Within r2SCAN with a full core hole, an O atom (neighbours Ga at 1.88 Å (which has 4 O), In at 2.03 Å (5 O), In at 2.11 Å (3 O); 3.15 Å from the defect) at an O vacancy (charge 0; the missing O was bonded to 1 In and 2 Ga; nearest metals In at 1.6 Å, Ga at 1.6 Å, Ga at 2.5 Å, Ga at 3.3 Å and Ga at 3.6 Å) in amorphous InGaZnO4 of low density (4.75 g/cm³) (1 eV broadening, energy scale calibrated to ZnO's measured peak) (remark: not checked against measurements; a learned potential made the glass; includes a lasting rearrangement of the glass) is found to have a peak cross-section of the O K-edge absorption (1st of 4 peaks) of 0.94 Mb, a peak cross-section of the O K-edge absorption (2nd of 4 peaks) of 1.06 Mb, a peak cross-section of the O K-edge absorption (3rd of 4 peaks) of 0.50 Mb and a peak cross-section of the O K-edge absorption (4th of 4 peaks) of 0.47 Mb.